Computed values

When Mg(La) in orthorhombic La2NBr2F [No. 72] is calculated with hybrid DFT (HSE06), the (-/+) thermodynamic transition level above the valence band edge is 0.96 eV and the (-/+) thermodynamic transition level below the conduction band edge is 2.80 eV.
When a random alloy of Gd2SnRuO7 [Fd-3m] is calculated with DFT (r2SCAN), the E_f is -2.59 eV atom⁻¹.
We ran DFT (r2SCAN) on the v(Ga)-Cd(Ga) associate in hexagonal GaN (remark: Cd_Ga–v_Ga can rearrange into a lower defect) and found that its metastable (2-/-) thermodynamic transition level above the valence band edge is 1.26 eV.
When the (11-2) surface of PdPt2F9 [C2] (ending in PtF2 over F, from the bulk band edges) is calculated with hybrid DFT (HSE06), the E_vac − E_CBM is 7.70 eV.
When Si(Ga) in rhombohedral HgGa4As4Se [No. 160] (site 3a at 0 0 0.4, in the growth that favours it most) is calculated with r²SCAN+rVV10 with HSE06 band edges, the formation energy in the +1 charge state with the Fermi level at the valence band maximum is -0.24 eV and the formation energy in the 0 charge state with the Fermi level at the valence band maximum is 0.74 eV.
We ran hybrid DFT (HSE06) on an orthorhombic La7GdO12(101) slab [No. 24] (top layer O, then La3O3, from the bulk band edges) and found that its ionization potential (IP) is 5.08 eV.
When v(S) in marrite (AgPbAsS3) (site 4e at 0.28 0.05 0.16) is calculated with r²SCAN with HSE06 band edges (remark: further charges may be stable), the (0/2+) thermodynamic transition level above the valence band edge is 0.81 eV and the (0/2+) thermodynamic transition level below the conduction band edge is 1.28 eV.
We ran hybrid DFT (HSE06) on the (001) surface of H-LaBO3 [P21/m] (ending in 2 O over La, from the bulk band edges) and found that its E_vac − E_CBM is 0.26 eV.
When PtGeO4 [C2/m] is calculated with r²SCAN+rVV10, the depth of the monolayer valence band maximum below the vacuum level is 7.96 eV, the electron affinity of the monolayer is 5.47 eV, the layer height h from lowest to highest nucleus is 1.93 Å, the relaxation strain of the exfoliated layer is -0.2 %, the bulk layer spacing d is 4.34 Å and the shortest interlayer contact is 2.95 Å.
When B(C) in monoclinic Y4C7 [No. 14] (site 4e at 0.3 0.65 0.24) is calculated with r²SCAN with HSE06 band edges (remark: further charges may be stable), the (-/3+) thermodynamic transition level above the valence band edge is 0.01 eV and the (-/3+) thermodynamic transition level below the conduction band edge is 1.17 eV.
When an orthorhombic Nd2Zn5Sn(100) slab [No. 63] (top layer Nd2Zn5Sn, then Nd2Zn5Sn) is calculated with DFT (r2SCAN), the surface relaxation Δz of the outer Sn atoms (relative to the slab center, outward positive) is 0.05 Å.
We ran DFT (r2SCAN) on a monoclinic Zr8N7(110) slab [No. 12] (top layer a half-occupied layer of N, then 2 Zr) and found that its directionally averaged tensile surface stress is 0.8 N/m.
We ran DFT (r2SCAN) on a B1 MgS(100) slab (top layer MgS, then MgS) and found that its surface relaxation Δz of the outer Mg atoms (relative to the slab center, outward positive) is -0.12 Å and its surface relaxation Δz of the outer S atoms (relative to the slab center, outward positive) is 0.07 Å.
We ran hybrid DFT (HSE06) on Mg on La's site in Ba2LaAg5S6 [C2/m] and found that its (-/+) thermodynamic transition level above the valence band edge is 0.28 eV and its (-/+) thermodynamic transition level below the conduction band edge is 1.97 eV.
We ran r²SCAN with HSE06 band edges on C(O) in tetragonal Y2Mo3O12 [No. 113] (site 4e at 0.37 0.87 0.69) (remark: further charges may be stable) and found that its number of unpaired electrons per defect of charge +4 is 0.00, its number of unpaired electrons per defect of charge +3 is 1, its number of unpaired electrons per defect of charge +2 is 0.00, its number of unpaired electrons per defect of charge +1 is 1, its number of unpaired electrons per defect of charge -1 is 1 and its number of unpaired electrons per defect of charge -2 is 0.00.
When a monoclinic C12H16CuN4O4(011) slab [No. 14] (top layer H, then 4 H (out of CH4), C (out of CH4) and C2H, from the bulk band edges) is calculated with r²SCAN+rVV10, the ionization potential (IP) is 4.08 eV.
We ran DFT (r2SCAN) on the (110) surface of Zr2TiInN [P4/mmm] (ending in half a plane of Zr over TiInN) and found that its γ_surf is 2.10 J m-2.
We ran r²SCAN with HSE06 band edges on Tb(Mg) in orthorhombic Mg2AsN3 [No. 36] (in equilibrium with the phases into which the crystal would decompose) and found that its formation energy in the +1 charge state with the Fermi level at the valence band maximum is -0.70 eV.
We ran DFT (r2SCAN) on an orthorhombic Ba4InNbO8(100) slab [No. 65] (top layer 2 O, then Ba4InNbO4) and found that its surface relaxation Δz of the outer O atoms (relative to the slab center, outward positive) is -0.15 Å.
We ran r²SCAN with HSE06 band edges on v(As) in monoclinic Hg2(AsO4)F [No. 15] (remark: further charges may be stable) and found that its (2+/3+) thermodynamic transition level above the valence band edge is 0.29 eV, its (2+/3+) thermodynamic transition level below the conduction band edge is 1.91 eV, its (0/2+) thermodynamic transition level above the valence band edge is 1.54 eV, its (0/2+) thermodynamic transition level below the conduction band edge is 0.66 eV, its (-/0) thermodynamic transition level above the valence band edge is 1.82 eV and its (-/0) thermodynamic transition level below the conduction band edge is 0.39 eV.
When In(Cd) in stannite Cu2CdGeSe4 [No. 121] (in the growth that favours it most) is calculated with r²SCAN with HSE06 band edges, the formation energy in the +1 charge state with the Fermi level at the valence band maximum is -0.18 eV and the formation energy in the 0 charge state with the Fermi level at the valence band maximum is 0.66 eV.
We ran r²SCAN+rVV10 on a disordered solid solution of Cu2Cd0.7Zn0.3GeTe4 [No. 121] and found that its E_f is -0.20 eV atom⁻¹.
When the (110) surface of Ca2Nb2O7 [Cmc21] (ending in CaO over O, from the bulk band edges) is calculated with hybrid DFT (HSE06), the ionization potential (IP) is 7.07 eV.
We ran hybrid DFT (HSE06) on a rhombohedral Cu3VTe3Se(10-11) slab [No. 160] (top layer a half-occupied layer of Cu, then Te, from the bulk band edges) and found that its ionization potential (IP) is 4.59 eV.